Calculated properties

Compound, System, Theory, Remark, Energy required to break the bond at T = 0 K [eV]
gas-phase dissociation YCp2(SH) → YCp2 + SH, -, PBE0-D3(BJ)//ωB97X-D3(BJ), not checked against measurements, 4.22
the gas-phase dissociation La(NH2)(NEtMe)2 → La(NEtMe)2 + NH2, -, B2GP-PLYP-D3(BJ)//ωB97X-D3(BJ), not checked against measurements, 4.01
gas-phase dissociation Ni(OH)(dmap) → Ni(OH) + dmap, dmap: 1-dimethylamino-2-propoxo, B2GP-PLYP-D3(BJ)//ωB97X-D3(BJ), not checked against measurements; spin-contaminated; an electronic state is unsure, 5.05
gas-phase dissociation ZnMe(NC4H8) → ZnMe + NC4H8, ligand: pyrrolidino, CCSD(T)//ωB97X-D3(BJ), not checked against measurements, 3.19
gas-phase dissociation W(CO)4(NMe3) → W(CO)4 + NMe3, -, ωB97M-V//ωB97X-D3(BJ), not checked against measurements, 1.73
gas-phase dissociation SnCl3(NMe2) → SnCl2(NMe2) + Cl, -, CCSD(T)//ωB97X-D3(BJ), not checked against measurements, 3.36
gas-phase dissociation GaMe2(iPr-amd) → GaMe2 + iPr-amd, "iPr-amd: N,N'-diisopropylacetamidinato", PBE0-D3(BJ)//ωB97X-D3(BJ), not checked against measurements, 4.17
the gas-phase dissociation TePhCl → TePh + Cl, -, r²SCAN-D4//ωB97X-D3(BJ), not checked against measurements, 2.56
gas-phase dissociation In(OH)(Me-amd)2 → In(OH)(Me-amd) + Me-amd, "Me-amd: N,N'-dimethylacetamidinato", ωB97M-V//ωB97X-D3(BJ), not checked against measurements, 3.30
gas-phase dissociation BCl2(iPr-amd) → BCl2 + iPr-amd, "iPr-amd: N,N'-diisopropylacetamidinato", B2GP-PLYP-D3(BJ)//ωB97X-D3(BJ), not checked against measurements, 5.48
the gas-phase dissociation LaCl2(OSiMe3) → LaCl2 + OSiMe3, -, PBE0-D3(BJ)//ωB97X-D3(BJ), not checked against measurements, 5.56
the gas-phase dissociation TeH(hmds) → Te(hmds) + H, hmds: bis(trimethylsilyl)amido, B2GP-PLYP-D3(BJ)//ωB97X-D3(BJ), not checked against measurements, 2.46